When wallisite TlPbCuAs2S5 is calculated with r²SCANh, the formation enthalpy is -0.4 eV atom⁻¹.